First-principles data

Calculations on Ca2MnNiSi2 (#129) (transition: Néel) with PBE linear response yield a Curie-Weiss temperature by linear response of -563 K.
Calculations on CoIn4SrZn (#123) with r2SCAN yield a formation energy of -0.13 eV per atom.
With r2SCAN+U, we obtain for Cr2FeO7 (#5) a formation energy of -1.62 eV per atom.
Calculations on Cr2O6Re (#136) with r2SCAN+rVV10 yield a calculated band gap of 0.26 eV.
With r2SCAN+U, we obtain for vanadium antimonate (VSbO4) (#113) a formation energy of -2.09 eV per atom.
Calculations on C3FTl (#166) with r2SCAN+rVV10 yield a volume of 15.9 Å³ per atom.
Calculations on FeH3Zr (#63) with r2SCAN yield a net magnetic moment of 0.00 μB per atom.
With r2SCAN, we obtain for MnAlO2(OH)2 (Pm) a net magnetic moment of 0.00 μB per atom.
Calculations on BaIr2Se4 (#10) with r2SCAN+rVV10 yield a formation energy of -0.82 eV per atom.
With HSE06, we obtain for CsPt2ScTe6 (P-31m) a calculated band gap of 0.84 eV.
Calculations on Bi3Te3Cl2F (P31m) with r2SCAN+rVV10 yield a density of 6.32 g/cm³, an energy above competing phases of 55 meV/atom and a cohesive energy of 2.94 eV/atom.
With HSE06, we obtain for gallium orthovanadate (GaVO4) (#82) a calculated band gap of 5.01 eV.